Computed values

In the lab, NiSe (phase not stated) shows a density of 7.2 g/cm³ (300 K) and a cohesive energy of 728 kJ/mol (heats of formation). We ran r²SCAN+rVV10 on rhombohedral NiSe (space group R-3m, No. 166) and found that its volumetric mass density is 6.91 g/cm³, its decomposition energy ΔEd (compound minus competing phases) is 142 meV/atom, its energy of cohesion is 4.02 eV atom⁻¹ and its N(EF) is 0.52 per eV per atom.
When the (103) face of tetragonal DyCu2Ga2 (space group I4/mmm, No. 139) (slab: large) is calculated with RPBE, the ΔE_H (RPBE) is -0.107 eV, the CO adsorption energy (RPBE) is -0.66 eV and the DFT-RPBE adsorption energy of atomic hydrogen minus that of CO is 0.56 eV.